Q: What does r²SCAN give for neutral V_Ge (site 3 of 3) in Sn2Ge3Si7 (Pm) (24-atom supercell, referenced to the pure elements) (remark: doubtful)?
A: The defect formation energy is 2.55 eV.

Q: What does PET-OMat-S (machine-learned potential) give for neutral W_Rh (site 2 of 3) in WRh3 (C2/m) (32-atom cell, Rh-rich growth conditions)?
A: The defect formation energy is 1.72 eV.

Q: What does rVV10 give for neutral Ti_Hf in Hf2TiS2Se4 (P-3m1) (36-atom supercell, referenced to the pure elements)?
A: The defect formation energy is 0.54 eV.

Q: What does HSE give for neutral V_Sn (10-fold site) in Ni2Sn3 (P6_3/mmc) (30-atom cell, Sn-rich growth conditions) (remark: doubtful: it includes the strain energy of another functional's geometry)?
A: The defect formation energy is 1.63 eV.

Task: estimate the HSE result for neutral V_P in YbRu2P2 (I4/mmm) (25-atom supercell, referenced to the pure elements) (remark: doubtful: it includes the strain energy of another functional's geometry).
Answer: defect formation energy 4.70 eV

Task: estimate the HSE result for a neutral Al vacancy (next to 2 Rh and 6 Ru) in Ru2RhAl3 (P-3m1) (36-atom cell, from the pure elements) (remark: doubtful: it includes the strain energy of another functional's geometry).
Answer: defect formation energy 5.70 eV

Q: What does HSE give for a neutral vanadium antisite on the chromium site (next to 1 Cr and 7 V) in V13Cr3 (Amm2) (32-atom cell, Cr-rich growth conditions) (remark: doubtful: it includes the strain energy of another functional's geometry)?
A: The defect formation energy is -1.14 eV.

Task: estimate the HSE result for neutral V_Ti (12-fold site) in Ti4N (Pm-3m) (35-atom cell, N-rich growth conditions) (remark: doubtful: it includes the strain energy of another functional's geometry).
Answer: defect formation energy 1.44 eV

Q: What does r²SCAN give for neutral Ti_Zr (8-fold site) in Zr3TiO8 (I-42m) (24-atom supercell, referenced to the pure elements)?
A: The defect formation energy is 2.51 eV.

Q: What does GGA-PBEsol give for neutral Rh_Ti (site 2 of 2) in Ti2Mn2Rh2GaAl (P-4m2) (32-atom supercell, referenced to the pure elements)?
A: The defect formation energy is 1.56 eV.

Q: What does r²SCAN+rVV10+SOC give for neutral V_Se (site 5 of 5) in In8TeS2Se5 (P3m1) (48-atom supercell, referenced to the pure elements) (remark: doubtful: it includes the strain energy of another functional's geometry)?
A: The defect formation energy is 2.63 eV.

Task: estimate the GGA-PBEsol result for neutral V_Ag in Ag3Te (Pm-3m) (32-atom cell, Ag-rich growth conditions) (remark: doubtful).
Answer: defect formation energy 0.05 eV

Q: What does r²SCAN give for neutral V_S (4-fold site) in Cd3ZnS2Se2 (Amm2) (32-atom supercell, referenced to the pure elements) (remark: doubtful: it includes the strain energy of another functional's geometry)?
A: The defect formation energy is 1.60 eV.

Q: What does r²SCAN give for neutral S_Hg in HgIn2S4 thiospinel (28-atom supercell, referenced to the pure elements)?
A: The defect formation energy is 2.00 eV.

Task: estimate the r²SCAN-L result for neutral H_i in CaBi2O6 (P4_2/mnm) (36-atom supercell, referenced to the pure elements) (remark: doubtful: it includes the strain energy of another functional's geometry).
Answer: defect formation energy -1.50 eV

Task: estimate the r²SCAN+rVV10 result for neutral La_Fe (7-fold site) in LaFe3Ge2 (P6_3/mmc) (36-atom supercell, referenced to the pure elements).
Answer: defect formation energy 2.41 eV